At the B3LYP-D4/C-PCM with 12 explicit outer waters level, aqueous [Ca(C6H6O7)(H2O)5] (dodecahedral, singlet, ligand bound by 1 alcohol OH and 2 carboxyl O, protonated at carboxyl O and coordinated alcohol O; ligand, in any protonation state: citrate) shows an average Ca–O(carboxyl) bond length of 2.415 Å, an average of the Ca–OH(alcohol) bond lengths of 2.540 Å, an average Ca–OH₂ bond length of 2.506 Å, a number of hydrogen bonds donated to outer-sphere water molecules of 9 and a number of hydrogen bonds donated to the solute by outer-shell water molecules of 9.